First-principles data

crystal	system	functional	remark	Bader atomic charge q(Si) in the electronic ground state [e]	final-state partial charge on Si from Bader analysis, including the charge of the core hole [e]
CoSi2(111) (bare, Si-Co-Si termination)	surface Si atom (bonded to 3 Co and 3 Si, and to Cl of the adsorbate; level with the adsorbate-free surface's top heavy atom) beside intact adsorbed WCl5, coverage 0.91 per nm²	r2SCAN on r2SCAN+rVV10 geometries	may be in another magnetic state; at best metastable, as a reacted form is lower	0.95	0.01